First-principles data

## ordered Mg0.75Zn0.25Te in I-42m
DD-RSH-CAM with spin-orbit coupling results
theoretical excess of the smallest direct bandgap over the fundamental bandgap at the DD-RSH-CAM level: 0.00 eV